WCl4 (C2/m) was studied in optB88-vdW, where its spin moment of W equals 0.00 μB.